Simulation summary

We ran PBEsol on tetragonal Ir8Co(110) [#139] (11.4 Å thin film) and found that its surface energy per unit area is 3.2 J m-2.
We ran r2SCAN on tetragonal TiPd2Zn3(110) [#99] (6.7 Å thin film) (remark: doubtful) and found that its near-EF spin polarization is 10.47 %.
When orthorhombic Mg4Hf2Zr2Cu3AgIn4 [#35] is calculated with r2SCAN, the atomic volume is 19 A^3/atom.
When rhombohedral YAgOSe(11-20) [#166] (5.9 Å thin film) is calculated with LDA (remark: doubtful: the cells may differ in a second way, such as a distortion that only some of them made, so their differences needn't come from the stated change), the valence band maximum below the vacuum level is 4.9 eV.
When orthorhombic Pd3In2Sb(100) [#63] (12.2 Å thin film) is calculated with SOGGA, the average DOS within approximately ±0.2 eV of the Fermi level is 0.511 states/eV per atom.
We ran PBEsol on Al12Co2Ni [C2/m] and found that its average nearest-neighbor distance around Co (CN = 8) is 2.471 Å and its average nearest-neighbor distance around Ni (CN = 8) is 2.485 Å.
We ran r2SCAN+D3(BJ)-ATM on tetragonal BaGeAs2(110) [#122] (10.5 Å thin film) and found that its surface energy per unit area is 0.5 J m-2.
We ran HSE06 on Sn substituting for Al (site 2 of 2) in ScAl2B3N6 [Cm] (1 in 6) and found that its substitution energy is 6.5 eV.
When neutral In_{Ir} in monoclinic IrInO4 [#14] (24 atoms per supercell) is calculated with HSE06, the average DOS within approximately ±0.4 eV of the Fermi level is 0.227 states/eV per atom.
We ran N12-SX on orthorhombic Ba2CaS3(100) [#71] (8.6 Å thin film) and found that its conduction band minimum below the vacuum level is 1.4 eV.
When cubic ScMoCr4 [#216] is calculated with PBEsol, the bulk modulus B is 220 GPa.
When LaRh4Ge2 [P42/mnm] is calculated with HSE06, the computed VBM–CBM gap is 0.0 eV.
We ran HSE06 on monoclinic RbSnCl2I [#11] and found that its enthalpy of formation is -1.3 eV per atom.
We ran TM on tetragonal TlCuMnSe2 [#119] (remark: not the ground state) and found that its computed E_LUMO − E_HOMO is 0.149 eV.
We ran HSE06 on orthorhombic Y2Cr3FeCo2C2 [#69] (remark: not the ground state; doubtful: the cell isn't fully relaxed) and found that its net magnetic moment μ is 1.4 μ_B/atom.
We ran PET-MAD-S 1.6 (machine-learned potential) on monoclinic In4Al4N2As5P [#8] and found that its G_Hill is 34.66 GPa, its E_VRH is 89.91 GPa, its maximum zone-centre phonon frequency ω_max of the modelled cell is 572.9 cm-1, its mixing enthalpy with respect to Amm2 In2Al2NAs3 and Amm2 In2Al2NP3 is 3.378 meV atom⁻¹, its ν_VRH is 0.297 and its Vickers hardness (empirical model) is 5.233 GPa.
We ran SOGGA on the (0001) surface of NiSnO3 [R-3] (9.2 Å film) and found that its net magnetic moment μ is 0.4 μ_B/atom.
We ran r2SCAN+rVV10 on monoclinic Ge2BiSb3Te8 [#6] and found that its electron effective mass is 0.10 m0.
We ran PET-OMat-S+D3(BJ) (machine-learned potential) on neutral Cu_{Si} in Han purple (BaCuSi2O6) [#139] (supercell size: 40 atoms, reference: pure elements) and found that its energy of formation is 8.4 eV.
We ran PBEsol on tetragonal MgWRh2 [#123] and found that its Debye temperature (elastic) is 396.3 K.
We ran OFR2 on orthorhombic Ba2Pd4As3Bi [#21] and found that its average DOS within approximately ±0.4 eV of the Fermi level is 0.563 states/eV per atom.
We ran r2SCAN on hexagonal MgCuP(11-20) [#186] (9.9 Å thin film) (remark: doubtful: the cells may differ in a second way, such as a distortion that only some of them made, so their differences needn't come from the stated change) and found that its conduction band minimum below the vacuum level is 3.1 eV.
We ran HSE06 on Sn_{Ga} in MAX-phase Mo2GaC (1 out of 8) and found that its average DOS within approximately ±0.4 eV of the Fermi level is 0.456 states/eV per atom.
We ran LDA on cubic Co3Ga [#221] and found that its average DOS within approximately ±0.4 eV of the Fermi level is 1.558 states/eV per atom, its near-EF spin polarization is -62.63 %, its highest spin moment of any atom is 1.273 μ_B, its magnetocrystalline anisotropy energy (MAE, easy axis positive) is 0.000 meV atom⁻¹, its MAE per unit volume (positive for easy-axis anisotropy) is 0.000 MJ/m³ and its orbital magnetic moment μL of the most magnetic species is 0.097 μ_B.
When tetragonal ZrNiSi(001) [#129] (6.3 Å thin film) is calculated with PBEsol, the average DOS within approximately ±0.2 eV of the Fermi level is 0.530 states/eV per atom.
When triclinic Ga8PGeAs5Sb [#1] (two widely spaced dopants) is calculated with SG4 (remark: doubtful: it includes the strain energy of another functional's geometry), the binding energy Eb of the defect pair (negative for attraction) is -0.168 eV.
When a 2D sheet of rhombohedral Hf3S2SeTe3 [#146] (4 monolayers) is calculated with mBEEF, the conduction band minimum below the vacuum level is 4.9 eV.
We ran HSE06 on neutral V_{Ge} (next to 2 Si and 2 Sn) in orthorhombic SnSi3CGe3 [#25] (supercell size: 32 atoms, reference: pure elements) (remark: doubtful: it includes the strain energy of another functional's geometry) and found that its energy of formation is 0.6 eV.
When S substituting for O (4-fold site) in BaCO3 [Imm2] (1 in 18) is calculated with MN12-SX, the computed maximum bandgap in the neighbourhood of the Fermi energy is 4.604 eV and the computed E_LUMO − E_HOMO is 4.604 eV.
We ran WC on Ca2HfZr3Ir4 [C222] (remark: doubtful: it includes the strain energy of another functional's geometry) and found that its mixing enthalpy with respect to I4/mmm CaHf2Ir2 and I4/mmm CaZr2Ir2 is 0.134 meV atom⁻¹.
When hexagonal V4C2PS [#187] is calculated with LDA (remark: doubtful: it includes the strain energy of another functional's geometry), the enthalpy of formation is -0.9 eV per atom.
We ran WC on tetragonal PdCuGa [#107] and found that its average DOS within approximately ±0.2 eV of the Fermi level is 0.340 states/eV per atom and its Fermi-surface average of vF is 9.238 10⁵ m/s.